LDA run on PbSnCd2PAs3 (P1, triclinic) finished: shear modulus (Hill average) = 26.45 GPa, Young's modulus (Hill average) = 68.96 GPa, Poisson's ratio (Hill average) = 0.304, longitudinal speed of sound in a polycrystal = 3.887 km/s, transverse speed of sound in a polycrystal = 2.064 km/s, elastic Debye temperature = 229.0 K
PET-OMat-S (machine-learned potential) run on ScCs2Cl5 (P4/mmm, tetragonal) finished: shear modulus (Hill average) = 5.54 GPa, Young's modulus (Hill average) = 14.04 GPa, elastic constant C11 = 16.00 GPa, elastic constant C12 = 1.74 GPa, elastic constant C13 = 5.83 GPa, elastic constant C33 = 43.88 GPa
PET-OMat-S (machine-learned potential) run on Ga2InP2As (I-4m2, tetragonal) finished: shear modulus (Hill average) = 36.58 GPa, Young's modulus (Hill average) = 92.28 GPa, elastic constant C11 = 120.9 GPa, elastic constant C12 = 25.03 GPa, elastic constant C13 = 47.29 GPa, elastic constant C33 = 98.44 GPa
PET-OMat-S (machine-learned potential) run on AlGeP (P3m1, trigonal) finished: shear modulus (Hill average) = 46.25 GPa, Young's modulus (Hill average) = 114.4 GPa, elastic constant C11 = 141.2 GPa, elastic constant C12 = 43.04 GPa, elastic constant C13 = 32.45 GPa, elastic constant C33 = 152.0 GPa
PET-MAD-S 1.6 (machine-learned potential) run on Pd5CuIr4 (P2/m, monoclinic) finished: shear modulus (Hill average) = 89.56 GPa, Young's modulus (Hill average) = 235.2 GPa, highest zone-centre vibration of the computed cell = 241.6 cm⁻¹, energy of mixing from Ir2Pd3 and Ir2Cu3 in the R-3m structure = -28.62 meV/atom, Poisson's ratio (Hill average) = 0.313, longitudinal speed of sound in a polycrystal = 4.560 km/s
PET-OMAD-S+D3(BJ) (machine-learned potential) run on TiRhAs (F-43m) finished: shear modulus (Hill average) = 54.88 GPa, Young's modulus (Hill average) = 148.4 GPa, elastic constant C11 = 216.7 GPa, elastic constant C12 = 142.1 GPa, elastic constant C44 = 71.13 GPa, Poisson's ratio (Hill average) = 0.352
PET-OMAD-S (machine-learned potential) run on ZnMg2Ba3 (P4/mmm, tetragonal) finished: shear modulus (Hill average) = 11.99 GPa, Young's modulus (Hill average) = 29.60 GPa, elastic constant C11 = 26.76 GPa, elastic constant C12 = 13.01 GPa, elastic constant C13 = 13.64 GPa, elastic constant C33 = 34.35 GPa
PBEsol run on Rb2TeSOF4 (Cm, monoclinic) finished: shear modulus (Hill average) = 7.09 GPa, Young's modulus (Hill average) = 18.84 GPa, highest zone-centre vibration of the computed cell = 788.5 cm⁻¹, energy of mixing from Rb2TeO2F4 and Rb2TeS2F4 in the C2/m structure = 11.84 meV/atom, Poisson's ratio (Hill average) = 0.328, longitudinal speed of sound in a polycrystal = 2.676 km/s
PBEsol run on K2PtSb2 (Cmcm) finished: shear modulus (Hill average) = 10.54 GPa, Young's modulus (Hill average) = 26.48 GPa, Poisson's ratio (Hill average) = 0.256, longitudinal speed of sound in a polycrystal = 2.421 km/s, transverse speed of sound in a polycrystal = 1.387 km/s, elastic Debye temperature = 145.5 K
PET-OMAD-S (machine-learned potential) run on Hg3CdSSeTe2 (Amm2, orthorhombic) finished: shear modulus (Hill average) = 10.70 GPa, Young's modulus (Hill average) = 29.78 GPa, highest zone-centre vibration of the computed cell = 226.8 cm⁻¹, energy of mixing from Hg4SSeTe2 and Cd4SSeTe2 in the Amm2 structure = -1.401 meV/atom, Poisson's ratio (Hill average) = 0.392, longitudinal speed of sound in a polycrystal = 2.865 km/s
PET-OMat-S+D3(BJ) (machine-learned potential) run on CsMgSb (P4/nmm) finished: shear modulus (Hill average) = 12.22 GPa, Young's modulus (Hill average) = 30.63 GPa, elastic constant C11 = 45.24 GPa, elastic constant C12 = 9.30 GPa, elastic constant C13 = 12.81 GPa, elastic constant C33 = 28.82 GPa
HSE06 run on SnZnBa2 (Fm-3m, cubic) finished: shear modulus (Hill average) = 18.88 GPa, Young's modulus (Hill average) = 45.34 GPa, elastic constant C11 = 46.16 GPa, elastic constant C12 = 14.82 GPa, elastic constant C44 = 21.38 GPa, Poisson's ratio (Hill average) = 0.201
PBEsol run on InGa3AsSb2P (Pm, monoclinic) finished: shear modulus (Hill average) = 33.51 GPa, Young's modulus (Hill average) = 84.39 GPa, Poisson's ratio (Hill average) = 0.259, Vickers hardness (empirical estimate) = 5.061 GPa, longitudinal speed of sound in a polycrystal = 4.387 km/s, transverse speed of sound in a polycrystal = 2.502 km/s
SevenNet-l3i5 (machine-learned potential) run on OsTa2 (P-3m1, trigonal) finished: shear modulus (Hill average) = 46.63 GPa, Young's modulus (Hill average) = 131.8 GPa, elastic constant C11 = 329.2 GPa, elastic constant C12 = 224.9 GPa, elastic constant C13 = 203.7 GPa, elastic constant C33 = 367.5 GPa
PET-OMat-S (machine-learned potential) run on LiAg2NbSeS3 (Cm) finished: shear modulus (Hill average) = 9.80 GPa, Young's modulus (Hill average) = 24.91 GPa, highest zone-centre vibration of the computed cell = 420.4 cm⁻¹, energy of mixing from LiAg2NbSe4 and LiAg2NbS4 in the P-42m structure = -1.087 meV/atom, Poisson's ratio (Hill average) = 0.271, longitudinal speed of sound in a polycrystal = 2.951 km/s
PET-MAD-S 1.6 (machine-learned potential) run on V2BC (Amm2, orthorhombic) finished: shear modulus (Hill average) = 226.8 GPa, Young's modulus (Hill average) = 535.3 GPa, Poisson's ratio (Hill average) = 0.180, longitudinal speed of sound in a polycrystal = 9.774 km/s, transverse speed of sound in a polycrystal = 6.105 km/s, elastic Debye temperature = 980.9 K